Computed values

- the gas-phase dissociative electron attachment e⁻ + BFBr → BBr + F⁻: CCSD(T)//ωB97X-D3(BJ) (remark: not checked against measurements) thermochemical threshold at 0 K 2.01 eV
- zinc-blende Si0.5Ge0.5, Y_Si, chemically ordered alloy, total spin moment of 1 μ_B in the 0 charge state and 0 μ_B in the -1 charge state: HSE06 offset ΔQ of the potential energy curve minima for charge states 0 and -1 4.01 amu^½ Å, maximum displacement of any atom between the q = 0 and q = -1 geometries 0.33 Å
- gaseous diethyl ether (Et2O), C atom (bonded to 2 H, O and C; one of 2 alike), in the isolated-molecule limit: RPBE ΔSCF on r²SCAN+rVV10 geometries carbon 1s ionisation energy referred to the vacuum level and calibrated against one measured line 291.90 eV, ΔBE(C 1s) vs. gas-phase CH4 (reference C bonded to 4 H) 1.06 eV
- amorphous Al2O3 with 7.2 OH per nm², tricarbonyl(trimethylenemethane)ruthenium adsorbed on a full inhibitor layer of ethanol (bound by EtOH + OH* → C2H5O* + H2O; 5.4 per nm²), 1.11 nm² cell: transition-state theory on r²SCAN+rVV10 (remark: not checked against measurements; one patch of a glass that a learned potential made; the slab has a lower form; with estimated vibrations) log10(k_des/s⁻¹) for molecular desorption at 150 °C 12.1